Simulation summary

At the r2SCAN+rVV10 level, Zr3S2SeTe3 (space group #146) shows a volume of 27.5 A^3/atom.

According to r2SCAN, ZnKRbO2 (space group #107) has a volume of 21.6 A^3/atom.

According to HSE06, SnZn2CaSi (space group #119) has a volume of 21.1 A^3/atom.

According to r2SCAN, VLi3S2Se2 (space group #35) has a volume of 27.6 A^3/atom.

According to AM05, GaV4Ge (space group #123) (-1% biaxial strain in the (001) plane) has a volume of 13.2 A^3/atom.

According to PET-MAD-S 1.6 (machine-learned potential), Y3LiCu2 (space group P4/mmm) has a volume of 22.2 A^3/atom.

At the LDA level, ZrNbV2Ge2 (space group P4mm) shows a volume of 15.3 A^3/atom.

At the GFN1-xTB (tight binding) level, CuPt-ordered GaAlAs2 (space group R3m) (at 1 GPa) shows a volume of 22.5 A^3/atom.

At the r2SCAN level, Zn2Mg3S5 (space group #166) shows a volume of 17.1 A^3/atom.

At the r2SCAN level, NiBaPF (space group #129) shows a volume of 18.7 A^3/atom.

At the PBEsol level, TaNi5 (space group Cmmm) (-1.5% biaxial strain in the (001) plane) shows a volume of 11.2 A^3/atom.

According to r2SCAN, Ca2SSe (space group R3m) has a volume of 25.0 A^3/atom.

At the r2SCAN level, AlGaP2 (space group #166) (+3% biaxial strain in the (0001) plane) shows a volume of 21.8 A^3/atom.

At the SevenNet-l3i5 (machine-learned potential) level, Hf2CO (space group #141) shows a volume of 12.0 A^3/atom.

At the r2SCAN+SOC level, TiMoGe2Si2 (space group Amm2) shows a volume of 14.5 A^3/atom.

According to mBEEF, Ga2ZnLu (space group #123) has a volume of 17.8 A^3/atom.

According to PBE0, ZnCu2SiSSe3 (space group #8) (+1.6% biaxial strain in the (001) plane) has a volume of 20.9 A^3/atom.

At the MS2 level, AlCdSbSe (space group #160) (-1% biaxial strain in the (0001) plane) shows a volume of 28.3 A^3/atom.

According to PET-OMAD-S+D3(BJ) (machine-learned potential), Ba2SSe (space group #166) (-0.8% uniaxial strain along [0001]) has a volume of 32.2 A^3/atom.

According to r2SCAN, Zr3HfSc (space group #8) (+2.4% biaxial strain in the (001) plane) has a volume of 23.8 A^3/atom.

According to HSE06, Nb7Ta2 (space group #12) has a volume of 17.9 A^3/atom.

According to PET-MAD-S 1.6 (machine-learned potential), VAlBa2O6 (space group #225) has a volume of 11.9 A^3/atom.

At the r2SCAN level, CaSiGeO5 (space group #15) shows a volume of 10.8 A^3/atom.

At the r2SCAN+D3(BJ)-ATM level, ZnHgS2 (space group #160) shows a volume of 22.4 A^3/atom.